## Co$_3$Ni$_4$Cu (P3m1), substitutional Pd on the Ni site ($\mathrm{Pd_{Ni}}$) (site 4 of 4), with 25% palladium
r2SCAN meta-GGA results
density of states N(E) averaged over approximately E$_F$ ± 0.4 eV: 0.969 states/eV per atom
spin polarization near the Fermi level: -70.00 %
total magnetization of the cell: 7.947 μ_B
maximum local spin moment: 2.000 μ_B

## K$_2$AgInBr$_6$ (Fm-3m)
SevenNet-l3i5 (machine-learned potential) results
cell volume per atom: 34.1 Å^3/atom

## MgS (P63mc), N substituting for S (site 4 of 4), 1 in 24
DFT (PBE) results
total magnetization of the cell: 1 μ_B
maximum local spin moment: 0.541 μ_B

## Li3Au (Fm-3m), (110) surface, 13.2 Å film
rSCAN results
density of states N(E) averaged over approximately E$_F$ ± 0.2 eV: 0.323 states/eV per atom